SrSbAs (Cmm2) by r2SCAN+rVV10 => plasma energy 3.31 eV, root-mean-square Fermi velocity 6.35 ×10⁵ m/s, ρ$_{0}$ × λ 31.3 ×10⁻¹⁶ Ω m², lowest free-carrier plasma energy 1.25 eV, maximum plasma frequency 4.77 eV, figure of merit ρλ along the optimal transport axis 17.2 ×10⁻¹⁶ Ω m²
In5 Sn4 Sr2 (C2/m) by r²SCAN => volume per atom 29.5 Å³ per atom
Br1 O2 U1 (Cmcm) by r2SCAN+rVV10 => electron effective mass along a 10 m₀, effective electron mass in the c direction 37 m₀
Al3 O8 Pb2 Sm1 (Pn$\bar{3}$m) by r²SCAN => mean Bader charge on lead atoms 1.35 e, mean Bader charge on samarium atoms 2.25 e, mean Bader charge on aluminum atoms 2.57 e, mean Bader charge on oxygen atoms -1.58 e
K3 Mn1 Pu2 Se6 (C2/m) by r2SCAN+rVV10 => local magnetic moment on Mn 4.46 μ_B, local magnetic moment on Pu 4.56 μ_B
Gd5V2O12 (C2) by r2SCAN+U => VBM offset between the two spin channels 1.02 eV, spin splitting between the conduction band edges 0.10 eV
Ge4 Pd4 Pt5 (I4/m) by r²SCAN => N(E$_{F}$) with SOC 0.37 per eV per atom
Ag2 Ba1 F8 Zn1 (P$\bar{1}$) by r²SCAN => Ag 4d electron count per atom (filled states) 9.3, centroid of the occupied Ag 4d PDOS (E$_{VBM}$ = 0) -2.53 eV, Ba 5p electron count per atom (filled states) 5.9, centroid of the occupied Ba 5p PDOS (E$_{VBM}$ = 0) -10.05 eV, Zn 3d electron count per atom (filled states) 9.9, centroid of the occupied Zn 3d PDOS (E$_{VBM}$ = 0) -3.73 eV
Ba2 Mg1 Rh4 Sn3 (P$\bar{4}$m2) by r²SCAN => size of the Mg NMR quadrupolar coupling C$_{Q}$ 3.62 MHz, max. NQR freq. (Mg) 1.09 MHz
C$_{12}$H$_{9}$AuCl$_{3}$N$_{3}$ (P$\bar{1}$) by r2SCAN+rVV10 => volume per atom 11.9 Å³ per atom
PuMn2Si2 (I4/mmm) by r²SCAN => main component V$_{zz}$ of the EFG tensor at Mn -1.62 ×10²¹ V/m², EFG asymmetry parameter η at the Mn site 0.27, size of the Mn NMR quadrupolar coupling C$_{Q}$ 12.9 MHz, max. NQR freq. (Mn) 3.81 MHz, main component V$_{zz}$ of the EFG tensor at Si 1.43 ×10²¹ V/m², EFG asymmetry parameter η at the Si site 0.03
TlYS2 (R-3m) by r2SCAN+rVV10 => size of the S NMR quadrupolar coupling C$_{Q}$ 1.82 MHz, max. NQR freq. (S) 0.908 MHz
Zn2PI (I-42d) by r2SCAN+rVV10 => electron effective mass m* 0.19 m₀
K6WAs4 (P63mc) by r2SCAN+rVV10 => ΔH$_{f}$ -0.56 eV atom⁻¹
Bi1 Rb1 Si1 Te4 (P2$_{1}$/m) by r2SCAN+rVV10 => energy above the ground-state hull 46 meV atom⁻¹, E$_{coh}$ per atom 3.04 eV atom⁻¹, density 5.45 g cm⁻³, heat of formation with spin-orbit effects included -0.401 eV atom⁻¹
YCo2Zn3 (Imma) by r²SCAN => elastic constant C$_{11}$ 181 GPa, elastic constant C$_{12}$ 74.8 GPa, elastic constant C$_{13}$ 76.9 GPa, elastic constant C$_{22}$ 176 GPa, elastic constant C$_{23}$ 68.9 GPa, elastic constant C$_{33}$ 175 GPa
Hg1 I2 In1 Rb1 (C2/m) by r2SCAN+rVV10 => In 5p electron count per atom (filled states) 1.4, I 5p electron count per atom (filled states) 5.5, centroid of the occupied I 5p PDOS (E$_{VBM}$ = 0) -2.33 eV
F6 Mo1 Rb1 Sn1 (Imma) by r2SCAN+U => Néel temperature 4.3 K, magnetic transition temperature (MFA) 8.7 K, Curie-Weiss temperature θ$_{CW}$ 6.0 K, magnon bandwidth 2.7 meV, maximum magnon velocity v$_{max}$ 0.36 km s⁻¹, lowest spin-wave speed c$_{min}$ 0.14 km s⁻¹
U$_{2}$SiO$_{8}$·2H$_{2}$O (Fddd) by r²SCAN => U 6d electron count per atom (filled states) 1.7, centroid of the occupied U 6d PDOS (E$_{VBM}$ = 0) -3.30 eV, U 5f electron count per atom (filled states) 2.6, centroid of the occupied U 5f PDOS (E$_{VBM}$ = 0) -1.77 eV, H 1s electron count per atom (filled states) 0.3, centroid of the occupied H 1s PDOS (E$_{VBM}$ = 0) -7.33 eV
Al2 Sr1 Te4 (P4/nbm) by r2SCAN+rVV10 => in-plane (ab) electron effective mass 0.33 m₀, effective electron mass in the c direction 0.26 m₀
Ce1 Na3 Np2 S6 (C2/m) by r²SCAN => maximum local spin magnetic moment μ$_{spin}$ within a sphere 3.62 μ_B
Ag2 Ba2 Ga1 (C2/m) by r²SCAN => K$_{0}$ 28 GPa
Cl9 Cr2 Mn1 Rb3 (P$\bar{3}$m1) by HSE06 => highest Mn on-site moment magnitude within atom-centered spheres 4.48 μ_B, highest Cr on-site moment magnitude within atom-centered spheres 3.52 μ_B
Ag3 In1 La4 (R$\bar{3}$m) by r²SCAN => ⟨V$_{Bader}$⟩(La) 25.4 Å^3, ⟨V$_{Bader}$⟩(Ag) 30.9 Å^3, ⟨V$_{Bader}$⟩(In) 34.7 Å^3